According to r2SCAN+U, PuVF₆ [P1̄, no. 2] has a local magnetic moment on Pu of 4.39 μ_B and a local magnetic moment on V of 1.54 μ_B.
According to r2SCAN+rVV10, Nb₃SeI₆Cl [P3m1, no. 156] has a per-atom electron population of the occupied Nb(4d) states of 4.1, a band center ε_4d − E_VBM of occupied Nb states of -2.16 eV, a per-atom electron population of the occupied Se(4p) states of 4.2, a band center ε_4p − E_VBM of occupied Se states of -2.97 eV, a per-atom electron population of the occupied I(5p) states of 5.1 and a band center ε_5p − E_VBM of occupied I states of -2.92 eV.
According to r²SCAN, Ba₂Mg₅Ag₃ [Ibam, no. 72] has a formation energy from the elements of -0.1 eV/atom.
At the r2SCAN+U+rVV10 level, In3CrCl6 [R-3c] shows a density of states effective mass for electrons of 2.8 m_0, an effective density of states for electrons at room temperature of 1.2e+20 per cm³, a ΔE to next CB (same spin) of 0.00 eV, an E_CBM(opposite spin) − E_CBM of 1.17 eV, a mh* of 0.99 m_0 and a density of states effective mass of holes of 2.2 m_0.
At the r²SCAN level, ErAsSe [Pnma, no. 62] shows a Bader volume averaged over Er sites of 15.0 Å3, a Bader volume averaged over As sites of 22.8 Å3 and a Bader volume averaged over Se sites of 27.4 Å3.
At the r²SCAN level, ScZrSi [P6̄2m, no. 189] shows a per-atom electron population of the occupied Sc(3d) states of 1.9, an occupied Sc 3d band centre relative to EF of -1.39 eV, a per-atom electron population of the occupied Zr(4d) states of 3.1, an occupied Zr 4d band centre relative to EF of -1.37 eV, a per-atom electron population of the occupied Si(3p) states of 3.2 and an occupied Si 3p band centre relative to EF of -2.40 eV.
At the r²SCAN level, Ti₆IrAs₂ [P6̄2m, no. 189] shows a fractional change in magnetic moment per fractional change in volume of 13.0 and a bulk modulus (K) of 143 GPa.
At the r²SCAN level, Y3MgIn2 [Cmmm] shows an atomic volume of 27 Å³ per atom.
According to r2SCAN+U, CaLaFeSbO₆ [P1, no. 1] has a ∂Eg/∂p of 11.8 meV/GPa, a calculated dE_g/d ln V of -1.73 eV, a calculated V(∂Eg^dir/∂V) of -1.73 eV, a fractional change in magnetic moment per fractional change in volume of 0.03 and a bulk modulus (K) of 146 GPa.
According to r²SCAN, Pt₃Ga₂Bi [Cmcm, no. 63] has a distance between the nearest platinum and gallium atoms of 2.54 Å and a distance between the nearest platinum and bismuth atoms of 2.74 Å.
At the r²SCAN level, Mg₂CoAuN [P4/mmm, no. 123] shows a real relative permittivity (n² − k²) at 633 nm of -5.3 and an imaginary relative permittivity (2nk) at 633 nm of 20.
According to r2SCAN+rVV10, Tl4PbCl6 [R-3c] has a ΔE_hull of 36 meV/atom, a cohesion energy of 3.11 eV/atom, a density ρ of 6.12 g/cm^3 and a heat of formation with spin-orbit effects included of -1.158 eV/atom.